SrAgBiTe$_{3}$ in P2$_{1}$/m was studied in r2SCAN shifted to the HSE06 gap+SOC, where its calculated energy difference ΔE (absorption onset minus band gap) equals 0.35 eV, its direct-transition absorption onset at α = 10 × 10⁴ cm⁻¹ equals 1.42 eV, its direct absorption coefficient at 589 nm equals 32 per μm and its ideal solar cell efficiency for a 0.5 μm thick absorber with direct absorption only equals 15.6 %.
Within r2SCAN, the 155Gd Mössbauer spectrum of GdCd4O(BO3)3 in Cm is found to have a δ(Gd) relative to the SmPd$_{3}$ source of 0.52 mm/s, an e²qQ for Gd of -7.30 mm/s, a zz component of the Gd electric-field-gradient tensor in its principal axis system of -16.6 ×10²¹ V/m² and an asymmetry parameter of the electric field gradient at Gd of 0.87.
Within HSE06, Cs$_{3}$FeO$_{4}$ in Imm2 is found to have a calculated bandgap energy of 2.30 eV.
Within r2SCAN, PdCuAu in Cmcm is found to have a volume-specific absorption cross-section σ$_{abs}$/V of a small sphere in H₂O (400–700 nm) of 20 μm²/μm³ and a volume-specific absorption cross-section σ$_{abs}$/V of a small sphere in H₂O (700–1350 nm) of 5.3 μm²/μm³.
Within r2SCAN, YAuAs$_{2}$ in Cmce is found to have a plasma frequency of 3.49 eV, a v$_{F}$,rms of 8.20 ×10⁵ m/s, a product of resistivity and mean free path of 37.0 ×10⁻¹⁶ Ω m², a smallest principal plasma frequency of 1.19 eV, a largest principal plasma frequency of 5.53 eV and a resistivity scaling figure of merit ρλ for the best axis of 16.5 ×10⁻¹⁶ Ω m².
Within r2SCAN+rVV10, TlAgRe$_{2}$O$_{8}$ in C2/m is found to have a Re 5d electron count per atom (filled states) of 3.9, a normalized first moment of the occupied Re 5d projected density of states about the VBM of -5.37 eV, an O 2p electron count per atom (filled states) of 4.7 and a normalized first moment of the occupied O 2p projected density of states about the VBM of -3.22 eV.
KCu$_{2}$IBrCl in P2$_{1}$/m was studied in r2SCAN+rVV10 shifted to the HSE06 gap, where its long-wavelength refractive index equals 1.98, its high-frequency dielectric constant ε$_{∞}$ equals 3.94, its 589 nm refractive index equals 2.05, its zero-frequency electronic birefringence Δn(0) equals 0.061, its birefringence at a wavelength of 589 nm equals 0.077 and its Abbe number equals 21.
Within HSE06, CaBi2Se4 in Cmcm is found to have a calculated direct gap E$_{g}$^dir of 1.33 eV, a calculated electronic band gap E$_{g}$ with SOC included of 0.35 eV and a calculated E$_{g}$^dir (with SOC) of 0.35 eV.
PbC4NH5S2 in P-1 was studied in r2SCAN, where its C$_{45}$ equals 2.9 GPa, its C$_{46}$ equals 0.4 GPa and its C$_{56}$ equals 0.7 GPa.
Eu$_{2}$O$_{2}$(CN$_{2}$) in P$\bar{3}$m1 was studied in r2SCAN, where its magnetic moment per atom equals 1.71 μB/atom.
Sr$_{2}$LaPd$_{9}$ in P6$_{3}$/mmc was studied in r2SCAN, where its ε$_{2}$^inter(3 eV) equals 12 and its ε$_{2}$^inter(5 eV) equals 6.4.
KCaSbCl$_{6}$ in P312 was studied in HSE06, where its calculated direct gap E$_{g}$^dir equals 4.37 eV, its calculated electronic band gap E$_{g}$ with SOC included equals 4.04 eV and its calculated E$_{g}$^dir (with SOC) equals 4.04 eV.